SeTe3W2 (P3m1), -2.4% uniaxial strain along [11-20] / LDA / energy relative to the unstrained structure 6.969 meV per atom / uniaxial normal stress (compression negative) -4.211 GPa
Ba2BiO6Ta (R-3), +1% uniaxial strain along [0001] / optB88-vdW / energy relative to the unstrained structure 0.684 meV per atom / uniaxial normal stress (compression negative) 1.318 GPa
B2 AlRu, +1.5% biaxial strain in the (111) plane, other dimensions held / PET-MAD-S 1.6 (machine-learned potential) / energy relative to the unstrained structure 8.527 meV per atom / average in-plane stress (tensile positive) 6.628 GPa
rock-salt InN (Fm-3m), -0.75% uniaxial strain along [001] / GFN1-xTB (tight binding) / energy relative to the unstrained structure 0.660 meV per atom / uniaxial normal stress (compression negative) -2.135 GPa
Ge2SiSn (P3m1), -1.2% uniaxial strain along [11-20] / PET-MAD-S 1.6+D3(BJ) (machine-learned potential) / energy relative to the unstrained structure 0.992 meV per atom / uniaxial normal stress (compression negative) -1.072 GPa
AlCu2InS4 (I-4), +1% biaxial strain in the (001) plane / PBE+D3(BJ) / energy relative to the unstrained structure 0.754 meV per atom / average in-plane stress (tensile positive) 0.714 GPa
Ir5Ru3 (Amm2), +2.4% biaxial strain in the (001) plane / r2SCAN / energy relative to the unstrained structure 33.23 meV per atom / average in-plane stress (tensile positive) 15.41 GPa
Ge3Si7 (Cm), +4.5% shear strain between [001] and [010] / GFN1-xTB (tight binding) / energy relative to the unstrained structure 5.496 meV per atom / shear stress component 1.725 GPa